Simulation summary

SrHfO3 (space group Pnma), interstitial H | r2SCAN with HSE06 band edges | trap level Et − Ev (−/+): 4.15 eV | trap depth Ec − Et (−/+): 1.71 eV
YbCuSi (ytterbium copper silicide) (space group No. 194) | r2SCAN | Fermi-level density of states g(EF) in the presence of SOC: 2.17 per eV per atom
cubic boron monoarsenide, beryllium–beryllium complex (Be_B–Be_B) | HSE06 | association energy (positive = bound) for EF at the VBM: 0.15 eV | association energy (positive = bound) for EF at midgap: -0.44 eV | association energy (positive = bound) for EF at the CBM: -0.44 eV | association energy (positive = bound) for neutral defects: 0.15 eV
yttrium trinitrate (space group No. 14) | r2SCAN+rVV10 | average volume per atom: 12.2 Å³/atom
Cs4PbO3 (cesium lead oxide) (space group No. 4), (001) surface plane, outermost layer Cs, subsurface 2 Cs | r2SCAN+rVV10 (remark: The ionisation energy lies outside the usual range, so it may be wrong) | outward shift δz of outer Cs atoms with respect to mid-slab: 0.36 Å
HgCd2Se3 (mercury cadmium selenide) (space group No. 9), hydrogen interstitial (H_i) | HSE06 | trap level Et − Ev (0/+): 0.94 eV | trap depth Ec − Et (0/+): 0.00 eV
G-phase Ta6Co16Si7, (100) surface plane, outermost layer Ta, subsurface 4 Co | r2SCAN | work function Φ: 4.46 eV
InTe (space group R-3m), I on Te's site | r2SCAN+rVV10 with HSE06 band edges (remark: further charges may be stable) | trap level Et − Ev (−/+): 0.82 eV | trap depth Ec − Et (−/+): 0.14 eV
H-lanthanum orthoborate, substitutional beryllium on the boron site (Be_B) | r2SCAN with HSE06 band edges | number of singly occupied orbitals in the +1 charge state: 0.00 | number of singly occupied orbitals in the 0 charge state: 1 | number of singly occupied orbitals in the -1 charge state: 0.00
Sc3Cu2Al intermetallic (space group No. 123), neutral scandium monovacancy (V_Sc), Wyckoff position 2g (0, 0, 0.32), Sc-rich limit | r2SCAN | formation energy before relaxation: 2.57 eV | net magnetic moment change Δμ: 0.0 μ_B
Ba3Ga3NbSi2O14 (space group P321), neutral Si vacancy, Si-rich | r2SCAN | net magnetic moment change Δμ: 0.0 μ_B
In2AlN3 (space group Cmc21), N on Al's site | HSE06 (remark: further charges may be stable) | trap level Et − Ev (+/2+): 0.90 eV | trap depth Ec − Et (+/2+): 1.16 eV
AuTe2F (space group Cm) | r2SCAN+rVV10 | calculated band gap of the monolayer: 0.96 eV | calculated minimum direct band gap of the monolayer: 1.21 eV
MgZnO2 (magnesium zinc oxide) (space group No. 33), (010) surface plane, outermost layer MgZnO2, subsurface MgZnO2, pattern: 2 of 2 that end so, from the bulk band edges | HSE06 | ionization energy: 6.92 eV
MnAlSi (space group I4mm), interstitial H, in the growth that favours it most | r2SCAN with HSE06 band edges | formation energy at the VBM for charge state +1: 0.42 eV | formation energy at the VBM for charge state 0: 1.86 eV
BaCu2SnS4 (space group P3121), Ho on Cu's site | HSE06 (remark: 4f levels left out) | trap level Et − Ev (0/2+): 0.99 eV | trap depth Ec − Et (0/2+): 0.61 eV